Computed values

ScCr<sub>2</sub>Ga<sub>4</sub> in I4/mmm, #139 / hybrid DFT (HSE06) (remark: doubtful: it includes the strain energy of another functional's geometry) / energy of formation: -0.2 eV/atom
LaPdBi<sub>2</sub> in P4/nmm, #129, (101) face, 8.4 Å film / hybrid DFT (HSE06) / calculated band gap: 0.0 eV
Sr<sub>2</sub>CrNbO<sub>6</sub> in C2/m, #12, substitutional F impurity at the O site (5-fold site), 1 in 18 / N12 (remark: not the ground state; doubtful: it includes the strain energy of another functional's geometry) / substitution energy: -0.1 eV
TaWCr<sub>2</sub> in Fm-3m, #225, substitutional Fe impurity at the Cr site, 1 in 16 / DFT (PBEsol) / substitution energy: 0.0 eV